{"compound": "epsilon-TeI4", "method": "PBEsol+D3(BJ)", "theoretical VBM–CBM gap [eV]": 1.4}